First-principles data

Hf$_4$S$_7$Te, nanosheet by revPBE (remark: doubtful: it includes the strain energy of another functional's geometry) => mixing energy relative to isostructural HfS$_2$ and HfTe$_2$ sheets 3.899 meV per atom